Computed values

In5SnSbAs2Te (P1) | PET-OMat-S (machine-learned potential) | ΔE_f -0.17 eV per atom
Ta4IrRuAl6 (P-3m1) | HSE06 (remark: doubtful: it includes the strain energy of another functional's geometry) | ΔE_f -0.62 eV per atom